{"formula": "ZrAl", "sg": "P4/mmm, no. 123", "xc": "linear response in PBEsol", "EPC constant λ": 0.52}
{"formula": "L10 PtHg", "xc": "linear response in PBEsol", "EPC constant λ": 0.15}